Simulation summary

When Cd2TeSO8 [P-4m2] (at 0.5 GPa) is calculated with GGA-PBEsol (remark: doubtful: the cell may not be fully relaxed), the theoretical direct gap Eg,dir is 2.087 eV. We ran HSEsol on neon [P63/mmc, no. 194] and found that its theoretical direct gap Eg,dir is 14.82 eV. In the lab, Ne (fcc, Fm-3m) shows a band gap of 21.7 eV. We ran HSE06 on Al3As2In4P5 [R3m, no. 160] (at 2 GPa) and found that its theoretical direct gap Eg,dir is 1.915 eV. We ran M06-HF on magnesium tetraboride [Pnma, no. 62] (under biaxial strain of +2.4% in the (100) plane, other dimensions fixed) and found that its theoretical direct gap Eg,dir is 4.516 eV.